Simulation summary

Formula; Symmetry; Case; Functional; Remark; Formation energy from the elements [eV/atom]; measured
rhombohedral germanium monoselenide; -; -; PET-OMat-S (machine-learned potential); doubtful: it includes the strain energy of another functional's geometry; -0.23; GeSe (Pnma): formation enthalpy -50.3 kJ/mol (298.15 K)
BiSbSe3; Pnma; -; PBE; -; -0.31; -
ZnCdAl4O8; F-43m; -; SevenNet-0 (machine-learned potential); -; -2.55; -
TaNb5O15; P1; -; LAK; doubtful: it includes the strain energy of another functional's geometry; -2.99; -
ordered Zn0.75Cd0.25Te; P-43m; -; PBEsol; -; -0.39; -
Cd2Sn4S3Se3; P2/m; -; PET-OMat-S (machine-learned potential); -; -0.43; -
Nb2W2S4Te3Se; -; 2D sheet; MACE-MPA-0 (machine-learned potential); -; -0.63; -
GeSi5; C2/m; -; PBEsol; doubtful: it includes the strain energy of another functional's geometry; 0.02; -
Bi4Se5S; Pm; -; PET-OMat-S+D3(BJ) (machine-learned potential); -; -0.40; -
Cs4HfZrI7Br5; P1; -; r²SCAN; doubtful: it includes the strain energy of another functional's geometry; -1.79; -
YScN2; P4/mmm; -; PBE; -; -1.74; -
In6Ga2Se6TeS; -; 2D sheet; MACE-MPA-0 (machine-learned potential); -; -0.52; -